First-principles data

At the SCAN level, NbNiSi4 in F222 (at 8 GPa) shows a density of states within about 0.2 eV of the Fermi energy of 0.626 states/eV per atom.
According to PBE, MnBC in P-6m2 has a density of states within about 0.2 eV of the Fermi energy of 0.316 states/eV per atom, an average Fermi velocity of 4.722 10⁵ m/s, a spin polarisation near the Fermi level of -40.80 % and a maximum local spin moment of 3.297 Bohr magnetons.
At the r2SCAN level, Ni2CuZn3 in P4/mmm shows a density of states within about 0.2 eV of the Fermi energy of 0.334 states/eV per atom.
According to PBEsol, Nb2ZrHf2N5 in R3m has a density of states within about 0.2 eV of the Fermi energy of 0.334 states/eV per atom.
According to PBE, rhombohedral Sb ((0001) plane strained biaxially by +2%, remaining dimensions unchanged) (remark: doubtful) has a density of states within about 0.2 eV of the Fermi energy of 0.059 states/eV per atom.
At the PBE+SOC level, B2 AlRu shows a density of states within about 0.2 eV of the Fermi energy of 0.765 states/eV per atom and an average Fermi velocity of 5.604 10⁵ m/s.
At the PBEsol level, RuZrSr2O6 in I4/m (ε_biax = +1.2% in the (001) plane) shows a density of states within about 0.2 eV of the Fermi energy of 0.271 states/eV per atom, a spin polarisation near the Fermi level of -93.28 %, a maximum local spin moment of 1.392 Bohr magnetons, an energy difference ΔE with respect to the unstrained lattice of 3.506 meV/atom and an average in-plane normal stress (+ tensile, − compressive) of 3.873 GPa.
According to revPBE, Sn2AuPd in P-3m1 (-1.5% [0001] uniaxial strain) has a density of states within about 0.2 eV of the Fermi energy of 0.388 states/eV per atom and an average Fermi velocity of 9.049 10⁵ m/s.
At the LDA level, W2GeSi3 in Cm shows a density of states within about 0.2 eV of the Fermi energy of 0.116 states/eV per atom.
According to MS2, Cu5Ni in C2/m (ε_biax = -2.25% in the (001) plane) has a density of states within about 0.2 eV of the Fermi energy of 0.407 states/eV per atom, an energy difference ΔE with respect to the unstrained lattice of 14.24 meV/atom and an average in-plane normal stress (+ tensile, − compressive) of -9.248 GPa.
According to PBE, L21 GaMnCo2 has a density of states within about 0.2 eV of the Fermi energy of 0.520 states/eV per atom, an average Fermi velocity of 1.988 10⁵ m/s, a spin polarisation near the Fermi level of 77.85 % and a maximum local spin moment of 2.563 Bohr magnetons. Measurements on it find an ordered moment of 3 μB (L21, for Mn).
At the PBEsol level, AlBNAs in Pmm2 shows a density of states within about 0.2 eV of the Fermi energy of 0.204 states/eV per atom and an average Fermi velocity of 8.210 10⁵ m/s.